According to r2SCAN meta-GGA, MgAg6Au (space group P4/mmm) has a main component V_zz of the EFG tensor at Au of 4.45 ×10²¹ V/m² and an Au quadrupolar asymmetry parameter η_Q of 0.00.
At the r2SCAN+rVV10 level, CsAg2AuBr8 (space group P-1) shows a main component V_zz of the EFG tensor at Au of 4.76 ×10²¹ V/m², an Au quadrupolar asymmetry parameter η_Q of 0.77, an Au quadrupolar coupling constant C_Q (absolute value) of 62.9 MHz and a max. NQR freq. (Au) of 34.4 MHz.
According to r2SCAN meta-GGA, tetragonal La2PtCu3Sn4 (space group P-4m2, #115) has a main component V_zz of the EFG tensor at La of 2.00 ×10²¹ V/m², a main component V_zz of the EFG tensor at Pt of -6.14 ×10²¹ V/m² and a Pt quadrupolar asymmetry parameter η_Q of 0.00.
At the r2SCAN meta-GGA level, monoclinic Ca2Ag3Au (space group Cm, #8) shows a main component V_zz of the EFG tensor at Au of 16.0 ×10²¹ V/m², an Au quadrupolar asymmetry parameter η_Q of 0.41, an Au quadrupolar coupling constant C_Q (absolute value) of 212 MHz and a max. NQR freq. (Au) of 109 MHz.
At the r2SCAN meta-GGA level, tetragonal Y2Ag3AuAl4 (space group P-4m2, #115) shows a main component V_zz of the EFG tensor at Au of -9.26 ×10²¹ V/m², an Au quadrupolar asymmetry parameter η_Q of 0.00, an Au quadrupolar coupling constant C_Q (absolute value) of 122 MHz and a max. NQR freq. (Au) of 61.2 MHz.
At the r2SCAN meta-GGA level, cubic LaCuO3 shows a main component V_zz of the EFG tensor at Cu of 0.00 ×10²¹ V/m².
According to r2SCAN+rVV10, tetragonal AgAuAl2Te4 (space group I-42m, #121) has a main component V_zz of the EFG tensor at Au of -6.34 ×10²¹ V/m², an Au quadrupolar asymmetry parameter η_Q of 0.00, an Au quadrupolar coupling constant C_Q (absolute value) of 83.9 MHz and a max. NQR freq. (Au) of 42.0 MHz.
At the r2SCAN meta-GGA level, monoclinic Sr3Ir2Ge4 (space group C2/m, #12) shows a main component V_zz of the EFG tensor at Ir of 8.01 ×10²¹ V/m², an Ir quadrupolar asymmetry parameter η_Q of 0.78, an Ir quadrupolar coupling constant C_Q (absolute value) of 158 MHz and a max. NQR freq. (Ir) of 86.7 MHz.
According to r2SCAN meta-GGA, tetragonal Pt4GaSn (space group P4/mmm, #123) has a main component V_zz of the EFG tensor at Pt of 19.4 ×10²¹ V/m² and a Pt quadrupolar asymmetry parameter η_Q of 0.26.
At the r2SCAN meta-GGA level, FeCoPdPt (space group I-4m2) shows a main component V_zz of the EFG tensor at Pt of 3.83 ×10²¹ V/m² and a Pt quadrupolar asymmetry parameter η_Q of 0.00.
At the r2SCAN meta-GGA level, orthorhombic Nb12IrPt3 (space group Pmmm, #47) shows a main component V_zz of the EFG tensor at Ir of 0.39 ×10²¹ V/m², an Ir quadrupolar asymmetry parameter η_Q of 0.44, an Ir quadrupolar coupling constant C_Q (absolute value) of 7.78 MHz and a max. NQR freq. (Ir) of 4.02 MHz.
At the r2SCAN+rVV10 level, orthorhombic PdPtAuTe4 (space group Imma, #74) shows a main component V_zz of the EFG tensor at Pt of -9.42 ×10²¹ V/m² and a Pt quadrupolar asymmetry parameter η_Q of 0.22.
According to r2SCAN meta-GGA, tetragonal Ta2MoIr (space group P4/mmm, #123) has a main component V_zz of the EFG tensor at Ta of -3.40 ×10²¹ V/m², a Ta quadrupolar asymmetry parameter η_Q of 0.04, a Ta quadrupolar coupling constant C_Q (absolute value) of 261 MHz and a max. NQR freq. (Ta) of 55.9 MHz.
At the r2SCAN meta-GGA level, trigonal ScNiPtGa (space group P-3m1, #164) shows a main component V_zz of the EFG tensor at Pt of -20.2 ×10²¹ V/m² and a Pt quadrupolar asymmetry parameter η_Q of 0.00.
At the r2SCAN meta-GGA level, AuGa8 (space group I4/mmm) shows a main component V_zz of the EFG tensor at Au of -0.96 ×10²¹ V/m², an Au quadrupolar asymmetry parameter η_Q of 0.00, an Au quadrupolar coupling constant C_Q (absolute value) of 12.7 MHz and a max. NQR freq. (Au) of 6.33 MHz.
At the r2SCAN meta-GGA level, tetragonal Ba5Cu2Ga (space group I4/mcm, #140) shows a main component V_zz of the EFG tensor at Ga of 0.28 ×10²¹ V/m² and a Ga quadrupolar asymmetry parameter η_Q of 0.00.
At the r2SCAN meta-GGA level, monoclinic Na3OsO4(OH)2 (space group P21/m, #11) shows a main component V_zz of the EFG tensor at Os of -13.0 ×10²¹ V/m², an Os quadrupolar asymmetry parameter η_Q of 0.63, an Os quadrupolar coupling constant C_Q (absolute value) of 271 MHz and a max. NQR freq. (Os) of 144 MHz.
According to r2SCAN meta-GGA, orthorhombic RhAu2Zn2 (space group Cmmm, #65) has a main component V_zz of the EFG tensor at Au of 15.0 ×10²¹ V/m², an Au quadrupolar asymmetry parameter η_Q of 0.94, an Au quadrupolar coupling constant C_Q (absolute value) of 199 MHz and a max. NQR freq. (Au) of 113 MHz.
According to r2SCAN meta-GGA, WRh2Pt (space group Amm2) has a main component V_zz of the EFG tensor at Pt of -4.65 ×10²¹ V/m² and a Pt quadrupolar asymmetry parameter η_Q of 0.62.
At the r2SCAN meta-GGA level, hexagonal Ta2Fe3Pt (space group P63/mmc, #194) shows a main component V_zz of the EFG tensor at Pt of -1.76 ×10²¹ V/m² and a Pt quadrupolar asymmetry parameter η_Q of 0.73.
At the r2SCAN meta-GGA level, hexagonal Y3Mg3PdPt2 (space group P-62m, #189) shows a main component V_zz of the EFG tensor at Pt of 18.1 ×10²¹ V/m² and a Pt quadrupolar asymmetry parameter η_Q of 0.00.
According to r2SCAN meta-GGA, La8PtSn2 (space group C2/m) has a main component V_zz of the EFG tensor at Pt of -3.26 ×10²¹ V/m² and a Pt quadrupolar asymmetry parameter η_Q of 0.53.
At the r2SCAN meta-GGA level, tetragonal IrPd4Pt4 (space group I4/mmm, #139) shows a main component V_zz of the EFG tensor at Pt of -1.84 ×10²¹ V/m² and a Pt quadrupolar asymmetry parameter η_Q of 0.47.
At the r2SCAN meta-GGA level, tetragonal Mg5PtIn (space group P4/mmm, #123) shows a main component V_zz of the EFG tensor at Pt of 2.49 ×10²¹ V/m² and a Pt quadrupolar asymmetry parameter η_Q of 0.00.
At the r2SCAN meta-GGA level, hexagonal Pt2BiTe (space group P-6m2, #187) shows a main component V_zz of the EFG tensor at Pt of -11.2 ×10²¹ V/m² and a Pt quadrupolar asymmetry parameter η_Q of 0.00.
According to r2SCAN meta-GGA, tetragonal MgCrIr4Ga2 (space group P4/mmm, #123) has a main component V_zz of the EFG tensor at Cr of 0.60 ×10²¹ V/m².
According to r2SCAN+rVV10, tetragonal Ba4AgGa (space group P4/mmm, #123) has a main component V_zz of the EFG tensor at Ag of 2.14 ×10²¹ V/m², a main component V_zz of the EFG tensor at Ga of -1.48 ×10²¹ V/m², a Ga quadrupolar coupling constant C_Q (absolute value) of 6.10 MHz and a max. NQR freq. (Ga) of 3.05 MHz.
According to r2SCAN+U, monoclinic HgPuRuO6 (space group C2/c, #15) has a main component V_zz of the EFG tensor at Hg of -37.9 ×10²¹ V/m², a Hg quadrupolar asymmetry parameter η_Q of 0.27, a Hg quadrupolar coupling constant C_Q (absolute value) of 355 MHz and a max. NQR freq. (Hg) of 179 MHz.
At the r2SCAN meta-GGA level, tetragonal BaScAu (space group P4/nmm, #129) shows a main component V_zz of the EFG tensor at Au of -3.72 ×10²¹ V/m², an Au quadrupolar asymmetry parameter η_Q of 0.00, an Au quadrupolar coupling constant C_Q (absolute value) of 49.2 MHz and a max. NQR freq. (Au) of 24.6 MHz.
At the r2SCAN meta-GGA level, tetragonal IrPtAl2 (space group P4/mmm, #123) shows a main component V_zz of the EFG tensor at Pt of -10.2 ×10²¹ V/m², a Pt quadrupolar asymmetry parameter η_Q of 0.00, a main component V_zz of the EFG tensor at Ir of -6.89 ×10²¹ V/m², an Ir quadrupolar asymmetry parameter η_Q of 0.00, an Ir quadrupolar coupling constant C_Q (absolute value) of 136 MHz and a max. NQR freq. (Ir) of 67.9 MHz.
At the r2SCAN meta-GGA level, rhombohedral Mg4Pt2Zn (space group R-3m, #166) shows a main component V_zz of the EFG tensor at Pt of 2.01 ×10²¹ V/m² and a Pt quadrupolar asymmetry parameter η_Q of 0.00.
According to r2SCAN meta-GGA, hexagonal Mg3PdAu2Ga3 (space group P-62m, #189) has a main component V_zz of the EFG tensor at Au of 25.4 ×10²¹ V/m², an Au quadrupolar asymmetry parameter η_Q of 0.00, an Au quadrupolar coupling constant C_Q (absolute value) of 336 MHz and a max. NQR freq. (Au) of 168 MHz.